DFT results

- ordered Sc0.75In0.25N (No. 47), +2.4% biaxial strain in the (010) plane: PBEsol on HSE06 bands + SOC orientation-averaged electron mobility at 300 K 262.4 cm2/V·s, electron mobility μn (avg. in strained plane, T = 300 K) 349.0 cm2/V·s, electron drift mobility at 300 K, perpendicular to the strain plane 89.42 cm2/V·s, μh (300 K, directional average) 131.6 cm2/V·s, in-plane averaged hole mobility μh (strained plane, T = 300 K) 98.12 cm2/V·s, mobility of holes along the normal to the strained plane at T = 300 K 198.4 cm2/V·s
- ZrZn3 (No. 221): PBEsol C44 79.03 GPa, isotropically averaged Drude plasma energy 4.779 eV, ρ0λ averaged over transport directions 10.51 10⁻¹⁶ Ω m², Poisson's ratio from the Hill-averaged bulk and shear moduli 0.295, longitudinal sound velocity vl (polycrystalline) 4.895 km/s, aggregate shear-wave velocity VS 2.639 km/s
- GaBP2 (P-4m2): PBEsol on HSE06 bands + SOC (remark: doubtful) in-plane (basal) electron mobility at 300 K 986.7 cm2/V·s, μn (∥ stress, 300 K) 986.7 cm2/V·s, out-of-plane (c-axis) hole mobility at 300 K 808.3 cm2/V·s, μp (⊥ stress, avg., 300 K) 745.6 cm2/V·s
- Mo2CoP (No. 38): r2SCAN average volume per atom 13.2 Å3/atom
- B7N5P2 (I-4m2): PET-OMat-S+D3(BJ) (machine-learned potential) enthalpy of formation -0.70 eV atom⁻¹
- Cs2RbTlPd2S4 (No. 8): PBEsol average volume per atom 26.8 Å3/atom
- LaTi2PdRh (Fmm2): LDA average DOS within approximately ±0.4 eV of the Fermi level 0.915 states/eV per atom
- Ag5Cu (P-3m1): r2SCAN electron-phonon resistivity at 300 K 3.0 micro-ohm cm
- ZnInGaSnN4 (No. 6): vdW-DF2 max. Γ phonon freq. (computed cell) 590.9 cm^-1, alloy formation enthalpy from the Pmm2 parent compounds ZnGa2SnN4 and ZnIn2SnN4 6.435 meV atom⁻¹
- YBiO2I2 (No. 99), +1% biaxial strain in the (001) plane: r²SCAN+D3(BJ) average volume per atom 24.4 Å3/atom
- In2GeS (No. 166): PET-OMat-S (machine-learned potential) bulk modulus B0 52 GPa
- K2MgCdSb2 (No. 115): rMGGAC me* 0.22 mₑ